According to r²SCAN, Mg18Ba5Si13 (P-62m, no. 189) has a Fermi-level DOS projected onto Ba 5d orbitals (per eV per Ba atom) of 0.27 and a Fermi-level DOS projected onto Si 3p orbitals (per eV per Si atom) of 0.081.
According to r²SCAN, Bi3RbO4Cl2 (Amm2, no. 38) has an electric field gradient Vzz at Rb of -2.63 ×10²¹ V/m², an EFG asymmetry (Rb) of 0.92, a magnitude of CQ(Rb) of 8.48 MHz, a highest nuclear quadrupole resonance frequency of rubidium of 4.80 MHz, an electric field gradient Vzz at O of -7.74 ×10²¹ V/m² and an EFG asymmetry (O) of 0.13.
At the r²SCAN level, Sr2Ag5Ga5 (Pmmm) shows an average Bader charge of Sr of 1.38 e, an average Bader charge of Ag of -0.42 e and an average Bader charge of Ga of -0.13 e.
At the r²SCAN level, CeBi2Cu2O4S2 (I4/mmm) shows a Fermi-level DOS projected onto Ce 5d orbitals (per eV per Ce atom) of 0.020, a Fermi-level DOS projected onto Ce 4f orbitals (per eV per Ce atom) of 2.21, a Fermi-level DOS projected onto Bi 6s orbitals (per eV per Bi atom) of 0.014, a Fermi-level DOS projected onto Bi 6p orbitals (per eV per Bi atom) of 0.058, a Fermi-level DOS projected onto Cu 3d orbitals (per eV per Cu atom) of 0.63 and a Fermi-level DOS projected onto O 2p orbitals (per eV per O atom) of 0.022.
At the HSE06 level, CeH2CP2O6 (C2/m, no. 12) shows a calculated energy gap of 3.0 eV.
According to r2SCAN+rVV10, VRaKS4 (P2_1/m, no. 11) has an electron density-of-states effective mass of 2.7 m_0, an effective DOS Nc (T = 300 K) of 1.1e+20 per cm³, a ΔE to next CB of 0.14 eV, a mh* of 1.6 m_0, a density of states effective mass of holes of 3.4 m_0 and an effective density of states in the valence band at 300 K of 1.6e+20 per cm³.
According to r²SCAN, Mg2NiP (Amm2) has a reflectance at a wavelength of 450 nm of 40 %, a reflectance at a wavelength of 550 nm of 46 %, a reflectance at a wavelength of 633 nm of 53 % and a reflectance at a wavelength of 650 nm of 55 %.
According to r²SCAN, Al5Cu3Ca2 (Ibam, no. 72) has a bandwidth of hyperbolic dispersion of 0.00 eV and an absorptive part ε2 of the interband dielectric function averaged from 800 to 2500 nm of 32.
According to r²SCAN, SnGaZn2Ba (I4mm, no. 107) has an E_form of -0.4 eV atom⁻¹.
According to r2SCAN+rVV10, C12H11CdN9O3 (C2) has an energy above the ground-state hull of 258 meV atom⁻¹, an energy of cohesion of 4.88 eV atom⁻¹ and a crystallographic density Dx of 1.85 g/cm3.
According to r2SCAN+rVV10, MnBi2Tl3Se6 (C2/m, no. 12) has an average Bader charge of Tl of 0.55 e, an average Bader charge of Bi of 1.13 e, an average Bader charge of Mn of 1.19 e and an average Bader charge of Se of -0.85 e.
At the r²SCAN level, Al2ZnCu4Hf (R-3m, no. 166) shows a maximum ρλ over the transport axes of 13.9 ×10⁻¹⁶ Ω m².
At the r²SCAN level, ErU2O2S3 (I4/mmm) shows a net non-4f magnetic moment of 4.89 μB per formula unit, a non-4f contribution to the magnetisation of 0.37 T and a spin polarization P at EF (%, excl. 4f moments) of 92.
According to r²SCAN, GaPt6Mn (P4/mmm, no. 123) has a magnetic moment per atom of 0.6 μB/atom.
According to r2SCAN+rVV10, C13H13IO4S (P-1, no. 2) has an electron occupation of the 3p subshell per sulfur atom of 2.8, a normalized first moment of the occupied S 3p projected density of states about the VBM of -4.96 eV, an electron occupation of the 5p subshell per iodine atom of 5.0 and a normalized first moment of the occupied I 5p projected density of states about the VBM of -1.64 eV.
According to r²SCAN, TlBa4Bi3O12 (C2/m) has a bare conduction-electron plasma energy Ep of 1.69 eV, a smallest principal value of unscreened ħω_p of 1.59 eV, a first (lowest) plasmon energy of 0.59 eV, an interband absorption edge of 0.92 eV, an extent of the optically clear region above the plasmon energy of 0.33 eV and a solar absorptance of an opaque sample of 77 %.